Computed values

Bi1 Cs1 Sn1 (P6_3mc)
functional: PBEsol
remark: doubtful
total (electronic + ionic) dielectric constant: 25.5